Calculated properties

According to r²SCAN, Pd5Zn2In in Pbam has a ⟨ε2^inter⟩ (800–2500 nm) of 39.
At the r²SCAN level, Hf2Zn3Ga3 in Pmmm shows a ⟨ε2^inter⟩ (800–2500 nm) of 10.
At the r²SCAN level, CuNiSb4 in P21/c, No. 14 shows a ⟨ε2^inter⟩ (800–2500 nm) of 51.
At the r²SCAN level, Co3Ta in I4/mmm, No. 139 shows a ⟨ε2^inter⟩ (800–2500 nm) of 37.
According to r²SCAN, Ag3Cu2 in C2/m, No. 12 has a ⟨ε2^inter⟩ (800–2500 nm) of 6.4.
At the r²SCAN level, AgPd9Mg2 in P4/mmm, No. 123 shows a ⟨ε2^inter⟩ (800–2500 nm) of 41.
At the r²SCAN+rVV10 level, Bi2Sn3AuSr3 in P-62m, No. 189 shows a ⟨ε2^inter⟩ (800–2500 nm) of 26.
At the r²SCAN level, Al3Mo4Sc2C3 in Cmcm, No. 63 shows a ⟨ε2^inter⟩ (800–2500 nm) of 43.
At the r²SCAN level, Zn2V5C3 in R-3m, No. 166 shows a ⟨ε2^inter⟩ (800–2500 nm) of 40.
According to r²SCAN, Fe2RuGe in Pmmm has a ⟨ε2^inter⟩ (800–2500 nm) of 36.
At the r²SCAN level, Au3MgLa2Ge4 in P-4m2, No. 115 shows a ⟨ε2^inter⟩ (800–2500 nm) of 28.
According to r²SCAN, Ir3W2Mg in P4/mmm, No. 123 has a ⟨ε2^inter⟩ (800–2500 nm) of 24.
At the r²SCAN level, YZr3C2S2 in P3m1 shows a ⟨ε2^inter⟩ (800–2500 nm) of 19.
According to r²SCAN, Sc3Sb2O2 in C2/m, No. 12 has a ⟨ε2^inter⟩ (800–2500 nm) of 4.9.
According to r²SCAN, Ga2VTi3 in Cmmm, No. 65 has a ⟨ε2^inter⟩ (800–2500 nm) of 33.
At the r²SCAN level, Bi3Ni2 in R-3c, No. 167 shows a ⟨ε2^inter⟩ (800–2500 nm) of 71.
At the r²SCAN level, TaPt14Cu in P4/mmm shows a ⟨ε2^inter⟩ (800–2500 nm) of 70.
At the r²SCAN level, TlZr2C in P63/mmc, No. 194 shows a ⟨ε2^inter⟩ (800–2500 nm) of 24.
At the r²SCAN level, RhRu3Hf4 in Pmmm, No. 47 shows a ⟨ε2^inter⟩ (800–2500 nm) of 28.
According to r²SCAN, AlGa2Ir2NiHf3 in Amm2, No. 38 has a ⟨ε2^inter⟩ (800–2500 nm) of 26.
According to r²SCAN, Ga3CuTi2 in Fmmm, No. 69 has a ⟨ε2^inter⟩ (800–2500 nm) of 32.
At the r²SCAN level, Ga8Ag3Ba3 in Immm, No. 71 shows a ⟨ε2^inter⟩ (800–2500 nm) of 31.
According to r²SCAN+rVV10, EuCsS2 in P63/mmc, No. 194 has a ⟨ε2^inter⟩ (800–2500 nm) of 2.1.
At the r²SCAN level, Ru2La2Ge2B in C2/m, No. 12 shows a ⟨ε2^inter⟩ (800–2500 nm) of 21.